Calculated properties

* K2Ga2GeAs4 (Ibam), gap: HSE06, wavelength: 808, thickness: 500: r²SCAN with independent particles and HSE06's gap, at long wavelengths zero-frequency IPA refractive index n(0) 2.89, static birefringence Δn (IPA) 0.302
* N5 Si1 Th2 Y1 (Pna2$_1$), gap: G0W0, wavelength: 589, thickness: 500: r²SCAN with independent particles and G0W0's gap, at long wavelengths zero-frequency IPA refractive index n(0) 2.64, static birefringence Δn (IPA) 0.024
* Ge5 I10 Sn2 Te2 (P$\bar{3}$m1), gap: HSE06, wavelength: 589, thickness: 500: r²SCAN+rVV10 with independent particles and HSE06's gap, at long wavelengths zero-frequency IPA refractive index n(0) 3.19, static birefringence Δn (IPA) 0.313